Calculated properties

Sr2CrNbO6 (C2/m) was studied in r²SCAN+U, where its volume equals 12.3 Å³/atom.
tetragonal Hf2Rh9Sn (P4/mmm, #123) was studied in r²SCAN (remark: metallic, and in good metals electrons carry most of the heat), where its bulk over shear modulus equals 2.10, its longitudinal sound speed equals 5.44 km/s, its transverse sound speed equals 2.93 km/s, its mean sound speed equals 3.27 km/s, its Debye temperature equals 395 K and its minimum lattice thermal conductivity equals 1.0 W/(m K).
Within HSE, rhombohedral CdNi4O8 (R-3m, #166) is found to have a calculated band gap of 1.39 eV.
orthorhombic Rh4PtGa (Cmmm, #65) was studied in r²SCAN, where its plasma frequency equals 4.81 eV, its rms Fermi velocity equals 3.40 ×10⁵ m/s, its resistivity times mean free path equals 7.84 ×10⁻¹⁶ Ω m², its lowest plasma frequency equals 3.80 eV, its highest plasma frequency equals 5.26 eV and its resistivity times mean free path along best axis equals 6.66 ×10⁻¹⁶ Ω m².
Within r²SCAN shifted to the HSE06 gap, Tm2H4S (R-3m) is found to have a refractive index at long wavelengths of 2.59, an electronic permittivity of 6.73, a refractive index at 589 nm of 3.04, a birefringence at long wavelengths of 0.180, a birefringence at 589 nm of 0.598 and an onset of direct absorption at 1 per μm of 2.10 eV.
Within r²SCAN+U+rVV10, monoclinic CuCo2Cl6 (C2/c, #15) is found to have a largest spin moment within a sphere of 2.58 μB and a best other order less best altermagnet of -4.0 meV per magnetic atom.
monoclinic Ca3NiZn (C2/m, #12) was studied in r²SCAN, where its mean Bader charge (Ca) equals 1.21 e, its mean Bader charge (Ni) equals -2.01 e and its mean Bader charge (Zn) equals -1.63 e.
tetragonal FeNi2Pt6 (P4_2/mnm, #136) was studied in r²SCAN, where its mean Bader charge (Fe) equals 0.99 e, its mean Bader charge (Ni) equals 0.44 e and its mean Bader charge (Pt) equals -0.31 e.